diffusion of the Ru self-interstitial along the coincidence interface of RuAl(110) with Ti(0001) (CSL-type match of 10:18 surface cells, in-plane rotation 5.3°, Ti strain -2.2% and -4.2%) was studied in RPBE (remark: the same calculation in r2SCAN missed its lab check; an idealized interface), where its Em along [001] equals 1.30 eV, its Em along [1-10] equals 1.30 eV, its lowest-direction migration energy relative to bulk equals 1.24 eV and its migration barrier in the easiest direction minus the bulk's, plus the segregation energy equals -2.81 eV.

Within r2SCAN meta-GGA, Cu_i diffusion in rutile GeO2 (path: the lowest for long-range travel along one line, charge +2) (remark: not checked against measurements) is found to have a diffusion barrier of 0.41 eV and a volume of migration, defined as +∂Em/∂p of 0.5 Å^3.

Fe_i diffusion in Hf1 O4 Zr1 (Pc) (an ordered alloy, path: the lowest for long-range travel along one line, charge +3) was studied in DFT (PBEsol) (remark: a change of spin could lower the barrier; not checked against measurements), where its diffusion barrier equals 3.09 eV.

Within optB86b-vdW on r²SCAN geometries, Cu migration by the vacancy mechanism in MoP (P-6m2) (on P's site, paired with a vacancy of P) (remark: not checked against measurements; activation energies built on it missed their lab check) is found to have a migration barrier within the (001) plane of 1.90 eV, an upper bound on the migration barrier for three-dimensional diffusion of 4.25 eV and a highest saddle-point energy for solute jumps, relative to the most stable solute–vacancy pair of 1.18 eV.

Within PBEsol on r²SCAN geometries, Au migration by the interstitial mechanism in Ti5Si3 (P63/mcm) (remark: not checked against measurements) is found to have an Em along [001] of 0.62 eV, an upper bound on the migration barrier for three-dimensional diffusion of 3.64 eV, a dissolution energy of Au at the rate-limiting saddle point (reference: bulk gold) of 1.76 eV, an energy of the true interstitial relative to the lowest-energy configuration, in which it occupies a host site of 0.48 eV and a migration barrier for purely interstitial diffusion, without occupying a host lattice site of 0.15 eV.

Ag_i diffusion in diamond (C) (path: the lowest for long-range travel, charge 0) was studied in DFT (PBEsol) (remark: a change of spin could lower the barrier), where its diffusion barrier equals 5.90 eV.

Within DD-r²SCAN, vacancy-assisted diffusion of substitutional O on N sites in wurtzite AlN (path: the lowest for long-range travel within one plane, charge +2) (remark: the pair may not be bound; not checked against measurements) is found to have a diffusion barrier of 4.63 eV.

Within HSE06 hybrid DFT, Ge migration by the interstitial mechanism in MgO (Fm-3m) (path: the lowest for long-range travel within one plane, charge 0) (remark: not checked against measurements) is found to have a diffusion barrier of 0.37 eV, a volume of migration, defined as +∂Em/∂p of 1.5 Å^3, a biaxial strain sensitivity of the activation energy for migration, (001) plane, tension positive, signed minimum over orientations of -166 meV/%, a strain derivative of the migration barrier for biaxial strain in the (001) plane (tensile positive), maximum over orientations of 51 meV/%, a minimum strain derivative of the migration barrier over orientations, uniaxial stress along [110] (tensile strain positive) of -109 meV/% and a maximum strain derivative of the migration barrier over orientations, uniaxial stress along [110] (tensile strain positive) of 119 meV/%.

Within optB86b-vdW on r²SCAN geometries, W_i diffusion in N1 Ta1 (P-6m2) (remark: not checked against measurements) is found to have a migration barrier within the (001) plane of 1.82 eV, an upper bound on the migration barrier for three-dimensional diffusion of 2.69 eV and a dissolution energy of W at the rate-limiting saddle point (reference: bulk tungsten) of 15.89 eV.

Within DFT (PBEsol), Sn migration by the vacancy mechanism in 4H-SiC (P63mc) (path: the lowest for long-range travel within one plane, on Si's site, paired with a vacancy of Si, charge 0) (remark: not checked against measurements) is found to have a diffusion barrier of 6.23 eV.

Within RPBE, a vacancy on the Au sublattice (V_Au) in Al1 Au1 (P2_1/m) (cell_angle_beta 92) (remark: the same calculation in r2SCAN missed its lab check on diffusion in compounds; a lower path may exist) is found to have a migration energy along the b axis of 0.70 eV and a b-axis diffusion activation energy, E_f + Em, stoichiometric crystal at 300 °C of 1.35 eV.

P migration by the interstitial mechanism in beta-Si3N4 (P63/m) (path: the lowest for long-range travel along one line, charge +1) was studied in DD-r²SCAN (remark: not checked against measurements), where its diffusion barrier equals 0.25 eV.

Within DD-r²SCAN, vacancy-assisted diffusion of substitutional Ge on In sites in ZB InP (path: the lowest for long-range travel, charge -2) is found to have a diffusion barrier of 2.72 eV.

Within r2SCAN meta-GGA, vacancy-assisted diffusion of substitutional Mg on La sites in hexagonal La2O3 (P-3m1) (path: the lowest for long-range travel within one plane, charge -4) (remark: the pair may not be bound; not checked against measurements) is found to have a diffusion barrier of 1.45 eV.

Within r2SCAN meta-GGA, diffusion of the Al self-interstitial along the Σ3 (112)[1-10] symmetric tilt grain boundary in L12 Al3Sc (remark: not checked against measurements) is found to have an Em along [1-10] of 0.60 eV, an Em along [11-1] of 0.94 eV, a lowest-direction migration energy relative to bulk of 0.52 eV and a migration barrier in the easiest direction minus the bulk's, plus the segregation energy of -1.63 eV.

diffusion of the pair of substitutional Cu and a vacancy on N sites in bulk rock-salt TiN was studied in DFT (PBEsol) (remark: not checked against measurements), where its migration barrier Em equals 2.84 eV.

Vacancy-assisted diffusion of substitutional Si on Zn sites in wurtzite ZnO (path: the lowest for long-range travel within one plane, charge 0) was studied in DFT (PBEsol) (remark: not checked against measurements), where its diffusion barrier equals 2.27 eV.

the Mo vacancy on Mo/Si-terminated A15 Mo3Si(211) (non-reconstructed surface, lowest-γ termination) was studied in RPBE (remark: the same calculation in r2SCAN missed its lab check on pure metals' adatoms; a lower path may exist; this ideal face wouldn't be stable in equilibrium), where its migration barrier parallel to [01-1] equals 2.62 eV and its activation energy for diffusion along [01-1] (formation + migration), stoichiometric crystal at 300 °C equals 3.12 eV.

Within r2SCAN meta-GGA, diffusion of the Ti self-interstitial along the coherent interface of C54 TiSi2(001) with O-terminated α-quartz SiO2(0001) (surface meshes matched 1:1, azimuthal rotation 0.1°, epitaxial strains in SiO2 of -2.9% and -3.4%, Miller indices for a < b < c) (remark: this method missed its lab check; an idealized interface; metastable, as the host can rebuild around the defect; a path might leave an antisite behind; not relaxed in its magnetic state; may depend on the cell's width) is found to have an Em along [110] of 1.45 eV, an in-plane migration barrier perpendicular to [110] of 1.45 eV, a lowest-direction migration energy relative to bulk of 0.38 eV and a migration barrier in the easiest direction minus the bulk's, plus the segregation energy of -2.70 eV.

Ru_i diffusion in N1 Zr1 (Fm-3m) was studied in RPBE on r²SCAN geometries (remark: not checked against measurements), where its 3D migration barrier equals 0.16 eV and its dissolution energy of Ru at the rate-limiting saddle point (reference: bulk ruthenium) equals 8.38 eV.

Vacancy-assisted diffusion of substitutional N on O sites in monoclinic HfO2 (P2_1/c) (path: the lowest for long-range travel along one line, charge +1) was studied in r2SCAN meta-GGA (remark: not checked against measurements), where its diffusion barrier equals 2.31 eV.

Within HSE06 hybrid DFT, Ta migration by the interstitial mechanism in diamond-cubic Ge (Fd-3m) (path: the lowest for long-range travel, charge +1) is found to have a diffusion barrier of 1.12 eV.

Within DFT (PBEsol), S_i diffusion in Ga1 In1 O4 Zn1 (P2/m) (with its cations ordered, path: the lowest for long-range travel along one line, charge 0) (remark: not checked against measurements) is found to have a diffusion barrier of 0.57 eV.

Within RPBE, vacancy-assisted diffusion of substitutional Pt on Mo sites in Mo (Im-3m) (path: the lowest for long-range travel) is found to have a diffusion barrier of 1.31 eV.

Within RPBE, diffusion of the Ni self-interstitial along the metastable form of the coincidence interface of NiAl(110) with N-terminated wurtzite AlN(000-1) (8:11 surface unit cells, twist angle 12.4°, in-plane strain in AlN of 3.7% and -2.7%) (remark: the same calculation in r2SCAN missed its lab check; an idealized interface; the defect's lowest form includes an antisite, and might come apart; the clean interface may be only metastable) is found to have an Em along [1-10] of 0.73 eV.

Ni-Si divacancy in NiSi (Pnma) was studied in r2SCAN meta-GGA (remark: this method missed its lab check on diffusion in compounds; a lower path may exist), where its activation energy for migration along [001] equals 1.13 eV and its Ea of diffusion along [001], formation energy included, stoichiometric material at 300 °C equals 3.51 eV.

the Lu vacancy on Lu/Si-terminated CrB-type LuSi(001) (ideal cut) was studied in RPBE (remark: the same calculation in r2SCAN missed its lab check on pure metals' adatoms; a lower path may exist; this ideal face wouldn't be stable in equilibrium), where its activation energy for migration across [100] equals 2.61 eV and its activation energy Q for diffusion transverse to [100], formation plus migration, at exact stoichiometry and 300 °C equals 3.46 eV.

Within DFT (PBEsol), a self-adatom on bcc W(211) (larger 165-site slab cell, bulk-terminated surface) (remark: the same calculation in r2SCAN missed its lab check) is found to have a migration barrier parallel to [-111] of 0.86 eV and an activation energy for migration across [-111] of 1.85 eV.

Within RPBE, the Ti adatom on the Al-terminated D0_22-Al3Ti(110) surface (non-reconstructed surface, lowest-γ termination) (remark: the same calculation in r2SCAN missed its lab check on pure metals' adatoms; its lowest form is Ti on Al's site plus Al adatom; a lower path may exist; uses lower magnetic states in which it wasn't relaxed) is found to have an activation energy for migration across [-110] of 1.27 eV, an activation energy Q for diffusion transverse to [-110], formation plus migration, at exact stoichiometry and 300 °C of 2.64 eV and a diffusion barrier across [-110] measured from the lowest-energy metastable state on the pathway of 0.82 eV.

Within optB86b-vdW on r²SCAN geometries, vacancy-assisted Ge migration in N1 Ti2 (P4_2/mnm) (Ti-site substitutional–vacancy pair, vacancy also on the Ti site) (remark: not checked against measurements; activation energies built on it missed their lab check) is found to have an Em along [001] of 2.80 eV, an upper bound on the migration barrier for three-dimensional diffusion of 3.10 eV and a highest saddle-point energy for solute jumps, relative to the most stable solute–vacancy pair of 1.18 eV.

Within optB86b-vdW on r²SCAN geometries, Co_i diffusion in C1 W2 (P-31m) (remark: not checked against measurements) is found to have a 3D migration barrier of 2.11 eV and a dissolution energy of Co at the rate-limiting saddle point (reference: bulk cobalt) of 4.43 eV.

Within r2SCAN meta-GGA, the Si adatom on Os/Si-terminated CsCl-type OsSi(110) (ideal cut) (remark: this method missed its lab check on pure metals' adatoms; this ideal face wouldn't be stable in equilibrium; uses lower magnetic states in which it wasn't relaxed) is found to have a migration barrier parallel to [001] of 0.67 eV and an activation energy for migration across [001] of 0.34 eV.